Calculated properties

With ωB97M-V/SMD//B3LYP-D4, we obtain for the TaO(OH)2-OTaO(OH)2 cluster model of Ta2O5 at the first transition state of tantalum–oxygen bond scission by HF2⁻ in water (2 further explicit waters, etchant at 1 mol/L, a path on which the metal first binds the new group; at this point: Ta-F forms and H transfer) a Wiberg bond index of the Ta–O bond to the leaving group of 0.98, a net atomic charge of the tantalum centre from intrinsic atomic orbitals of 1.95 e, a leaving O atom charge (IAO) of -0.84 e and a Wiberg bond order (WBO) of the forming tantalum–fluorine bond of 0.11.

With ωB97M-V/SMD//B3LYP-D4, we obtain for the fourth intermediate in the aqueous cleavage of the Ta-O bond of TaO(OH)2-OTaO(OH)2 (a cluster model of Ta2O5) by HO2⁻ (keeping its O-O bond) (3 further explicit waters, etchant at 1 mol/L, a path on which the metal first binds the new group; at this point: with the bond whole and a new group other than water on the metal) a Wiberg bond index of the Ta–O bond to the leaving group of 0.45, a net atomic charge of the tantalum centre from intrinsic atomic orbitals of 1.94 e and a leaving O atom charge (IAO) of -0.82 e.